With rev-vdW-DF2, we obtain for atomic Mo adsorbed on Mo(321) precovered with 5.4 F per nm² (1.11 nm² cell) a nearest-neighbor distance from adsorbate Mo to surface Mo of 2.40 Å.

With CCSD(T)//ωB97X-D3(BJ), we obtain for gaseous Pd(O2CH) (name: (formato)palladium) (remark: not checked against measurements) a vertical IP of 9.60 eV, an adiabatic electron affinity EA_ad (anion undergoes rearrangement) of 1.55 eV and a vertical detachment energy (VDE) of the structurally rearranged anion of 2.16 eV.

Calculations on the gas-phase reaction AlH3(NMe3) + NH3 → AlH2(NH2)(NMe3) + H2 with transition-state theory on CCSD(T)//PBE0-D3(BJ) (remark: not checked against measurements; the barrier from the reactants' complex may be much higher) yield a log10 k_eff (s⁻¹) per molecule at 100 Pa co-reactant pressure and 200 °C of -5.9, a log10 k_eff (s⁻¹) per molecule at 100 Pa co-reactant pressure and 300 °C of -4.4 and a log10 k_eff (s⁻¹) per molecule at 100 Pa co-reactant pressure and 400 °C of -3.3.

Calculations on a peroxide center from intrinsic hole trapping (q = +2) in amorphous indium-gallium-zinc oxide with a metal atom ratio of 1:3:6 (on atoms near (within a few Å of) an O site of the highest valence state, which started with Zn bonds of 1.93, 2.02, 2.03 and 2.13 Å) with HISS (remark: a learned potential made the glass; not checked against measurements, and a related check on crystals missed; one site in one model) yield a (+2/0) charge transition level below the CBM of 1.95 eV and a (+2/0) charge transition level above the VBM of 1.59 eV.

Calculations on the reaction Ru(acac)2(CO)2 → Ru(acac)2(CO)* + CO (Ru(acac)2(CO)2 = bis(acetylacetonato)dicarbonylruthenium) at a full inhibitor layer of (dimethylamino)trimethylsilane (bound by SiMe3(NMe2) + H* → SiC3H9* + C2H7N; 2.8 per nm²) on amorphous SiO2 with 4.1 OH per nm² (1.45 nm² cell, gas at 10 Pa) with transition-state theory on rev-vdW-DF2//r2SCAN+rVV10 (remark: not checked against measurements; a higher saddle may lie on the way; from a constrained structure, not a true saddle; one patch of a glass that a learned potential made; the slab has a lower form; with estimated vibrations) yield an activation energy for reaction out of the adsorbed state from the Arrhenius equation at 250 °C of 3.33 eV, a log10 of the rate constant from the adsorbed state in s⁻¹ at 250 °C of -21.0, a base-10 logarithm of the reverse rate coefficient in s⁻¹ at 250 °C of 9.6 and a decadic logarithm of the reaction probability per incident molecule at 250 °C of -33.7.

With optB88-vdW//rev-vdW-DF2, we obtain for Co(tmeda)Cl adsorbed on Al/Co-terminated CoAl(110) (tmeda: tetramethylethylenediamine) (remark: the same calculation in rev-vdW-DF2 missed its lab check; some starts fell apart, so it may be short-lived) a formation energy referenced to solid Co and gas-phase CH4, NH3, HCl and H2 of 3.41 eV.

Calculations on an extra copper atom in a low-density model of amorphous SiO2 (q = +1, cell-to-cell mean) with RPA on r2SCAN's orbitals (remark: not checked against measurements; the glass is a bond-switching model; from 1 of 2 cells) yield a r2SCAN-referenced change in the barrier to diffuse 10 Å away from the lowest site of 0.06 eV.

Calculations on layered hexagonal AlN (constrained planar) with 25% of the cations replaced by Sc in complete columns along the c axis (no external stress, supercell composition Al36Sc12N48) with PBEsol (remark: not checked against measurements) yield a relative energy with respect to the wurtzite phase of 97.8 meV per formula unit.

With r2SCAN, we obtain for indium-doped 4H-SiC (P6_3mc) containing 3.0×10²¹ cm⁻³ of substitutional In_C (6.25% of that sublattice) (uncharged dopants in a regular array, each on a hexagonal site next to 4 silicon atoms, r2SCAN lattice as before doping, 3m symmetry at the dopant, SOC ignored) (remark: not checked against measurements; another form is close in energy, and other methods may prefer it) a theoretical mean energy of the lowest impurity band in the gap (above the valence band edge) of 0.35 eV, a theoretical bottom of the lowest impurity band in the gap (above the valence band edge) of -0.09 eV, a theoretical top of the lowest impurity band in the gap (above the valence band edge) of 0.70 eV, a filling of the lowest impurity band in the gap of 100 %, a share on In of the lowest impurity band in the gap of 20 % and a share on In's neighbors of the lowest impurity band in the gap of 28 %.

Calculations on Hf0.5Zr0.5O2:Sc,Ta (3.12 and 3.12 cat%, respectively) in the monoclinic P21/c phase (fully relaxed, single Hf15Zr15ScTaO64 SQS) with r2SCAN+rVV10 (remark: not checked against measurements) yield a short lattice constant of the pseudocubic cell of 5.103 Å, a second-longest pseudocubic lattice parameter of 5.201 Å and a largest pseudocubic lattice parameter of 5.268 Å.

Calculations on N on O's site in monoclinic ZrO2 (space group P21/c) (in its lowest form at each charge) with DD-r2SCAN (remark: the supercell may bias an open shell's anisotropy; not checked against measurements) yield a linear strain dependence of the formation energy under in-plane biaxial tension on (001), defect charge +4, Fermi level pinned at the valence band edge of 26 meV/% and a dE_f/dε (uniaxial stress ∥ [100], tensile ε > 0, q = +4, E_F = E_VBM) of 11 meV/%.

Calculations on a Mo atom (in F5Mo; bonded to 5 F, and to Si and Ni of the surface) of reacted MoF6 (split into F4Mo (on Ni and Si) and 2 × F (on Si)) on clean NiSi(010) surface (indexed in Pnma with b as the shortest axis) (surface coverage 0.89 nm⁻²) with RPBE ΔSCF on r2SCAN+rVV10 geometries (remark: its lab check passed, but had no case like this; the thin slab distorts; the surface is metastable, as it has a lower form; its calibration, in a metal, may not carry over; other products may be lower; less sure for a transition metal in a compound) yield an E_B(Mo 3d5/2) (E_F = 0, calibrated to one experimental line) of 229.22 eV.

Calculations on interstitial Zn in 3C-SiC (space group F-43m) (in the lowest form on its migration path) with PBEsol (remark: not checked against measurements) yield a V_rel (q = +2, E_F = VBM) of 12.4 Å³ and a ΔV_rel (q = +2, E_F = E_C) of 11.1 Å³.

With RPBE//rev-vdW-DF2, we obtain for the reaction CHC* → C2* + H* on Ru(10-15) (remark: not checked against measurements) an energy of reaction with all species adsorbed separately of 0.05 eV.

Calculations on the surface reaction Hf(NH2)I2_ads → HfI2_ads + NH2_ads at the Hf/N-terminated (100) surface of HfN with rev-vdW-DF2 (remark: this method puts whole depositions too far uphill; the program warned about an electronic state) yield an energy of reaction with all species adsorbed separately of 0.65 eV.

With PBE0-D3(BJ)//ωB97X-D3(BJ), we obtain for the gas-phase EI fragmentation pathway Sn(SH)4 + e⁻ → [Sn(SH)3]⁺ + SH + 2e⁻ (remark: not checked against measurements) a thermochemical threshold E_th(0 K) of 10.04 eV.

With ωB97M-V/SMD//B3LYP-D4, we obtain for the first transition state in the aqueous cleavage of the Si-N bond of Si(OH)3-NH2 (a cluster model of silicon nitride) by water (helped by ethylenediamine) (3 further explicit waters, etchant at 1 mol/L, associative path; at this point: Si-O forms and H transfer) a Si–N(leaving group) Wiberg bond index of 0.45, a net atomic charge of the silicon centre from intrinsic atomic orbitals of 1.83 e, an IAO charge q(N) of the leaving atom of -0.77 e and a Wiberg bond index of the forming Si–O bond of 0.23.

With scalar-relativistic Hartree-Fock, we obtain for the isolated neutral Rh–Cs diatomic system (lowest-lying state found, central collision (b = 0), energy in the centre-of-mass frame) (remark: not checked against measurements) a distance of closest approach at 3000 eV of 0.522 Å.

With PBEsol, we obtain for a random distribution of interstitial oxygen in niobium trialuminide (Al3Nb) (space group I4/mmm, no. 139) (tetragonal D022, 3.1 defects for every 100 host lattice sites) an atomic RMSD from ideal lattice sites of 0.06 Å, a largest principal strain against the perfect crystal at equal volume (in any cell, uncertain by up to 2 points) of 0.7 %, an average number of Al neighbors per interstitial atom of 4.6 and an average number of Nb neighbors per interstitial atom of 1.

Calculations on gaseous TeO(OH)2 (name: dihydroxooxotellurium) with r2SCAN-D4//ωB97X-D3(BJ) (remark: not checked against measurements) yield a vertical IP of 10.28 eV, an AIE of 9.91 eV, an adiabatic EA of 1.24 eV and an E(neutral) − E(anion) at the anion's equilibrium geometry of 2.57 eV.

With HSE06 on r2SCAN+rVV10 geometries, we obtain for a superlattice of alternating rutile TiO2 and ZrO2 layers in the (110) orientation (fully relaxed P-1 cell, repeat of 2 + 2 cation layers) (remark: not checked against measurements) a theoretical energy gap of 3.95 eV.

With HSE06 on r2SCAN geometries, we obtain for an In atom (bonded to 5 O; 3.48 Å from the defect) at interstitial H (charge -1; as H on metal; nearest metals Ga at 1.7 Å, Zn at 1.9 Å, Ga at 2.4 Å, Ga at 2.6 Å and Ga at 3.2 Å) in amorphous InGaZnO4 quenched at 3 K/ps (remark: such values missed their lab check, which had only other elements; a learned potential made the glass; usually not the lowest form at this charge) a C_Q (e²qQ/h) of ¹¹⁵In of 180 MHz.

Calculations on gaseous (COF)2⁻ (doublet, anion of: oxalyl fluoride) with ωB97X-D3(BJ) yield a zero-point energy correction of 0.587 eV, a lowest harmonic vibrational wavenumber of 141 cm-1 and a highest normal-mode frequency (harmonic) of 1846 cm-1.

With r2SCAN, we obtain for Hf0.5Zr0.5O2:Al (6.25 cat%) in the monoclinic P21/c phase with compensating V_O on 1.56% of sites (polar-phase (001) in-plane lattice, ε_∥ = -3%, this phase in its lowest-energy epitaxial orientation, single quasirandom Hf15Zr15Al2O63 supercell) (remark: not checked against measurements) a short lattice constant of the pseudocubic cell of 4.879 Å, a second-longest pseudocubic lattice parameter of 5.103 Å and a largest pseudocubic lattice parameter of 5.412 Å.